First-principles data

Ru(CH3C(CH)C(CH2)CH3)(CO)3 adsorbed on Al/Ru-terminated RuAl(110) by rev-vdW-DF2 -> longest carbon-carbon bond length in the adsorbate 1.52 Å, longest C-O bond length in the adsorbate 1.25 Å
Hf(NH2)CpCl2 adsorbed on Hf/N-terminated HfN(100) by rev-vdW-DF2 -> longest carbon-carbon bond length in the adsorbate 1.43 Å, longest Hf-Cl bond length in the adsorbate 2.65 Å, Hf–N bond length in the adsorbate 2.23 Å